Simulation summary

orthorhombic B6 Nb3 Ti2 (Cmmm) / r²SCAN / net spin moment 0.00 μ_B/atom
hexagonal In1 Pt1 Y1 (P-62m) / r²SCAN / net spin moment 0.00 μ_B/atom
monoclinic Ca8 Mn3 N8 (C2/m) / r²SCAN / net spin moment 0.05 μ_B/atom
K4ThO4 (P-1) / r²SCAN / net spin moment 0.00 μ_B/atom
tetragonal Ag2 Mg1 S4 Si1 (I-42m) / r²SCANh / net spin moment 0.00 μ_B/atom
cubic Eu1 H6 Ir1 K1 (F-43m) / r²SCAN / net spin moment 0.78 μ_B/atom
monoclinic Pb4 S6 Si1 (Cc) / r²SCAN+rVV10 / net spin moment 0.00 μ_B/atom
orthorhombic tungstia (WO$_{3}$) (Pbcm) / HSE06 / net spin moment 0.00 μ_B/atom
Mg4Rh7P6 (Im-3m) / r²SCAN+rVV10 / net spin moment 0.00 μ_B/atom
Mo12Co17 (R3m) / r²SCAN (remark: the magnetic order is undecided) / net spin moment 0.71 μ_B/atom
tetragonal Al2 Au2 Sr1 (P4/nmm) / r²SCAN / net spin moment 0.00 μ_B/atom
tetragonal Au1 Mo1 Ti2 (P4/mmm) / r²SCAN / net spin moment 0.00 μ_B/atom
monoclinic Tb5 Te7 (C2/m) / r²SCAN+rVV10 (remark: 4f moments left out) / net spin moment 0.00 μ_B/atom
orthorhombic In8 Sn3 Sr3 (Immm) / r²SCAN+rVV10 / net spin moment 0.00 μ_B/atom
Sr2Ga2S5 (Pbca) / r²SCAN / net spin moment 0.00 μ_B/atom
rhombohedral Ag1 O12 V4 Zn3 (R-3) / r²SCAN+U (remark: the magnetic order is undecided) / net spin moment 0.15 μ_B/atom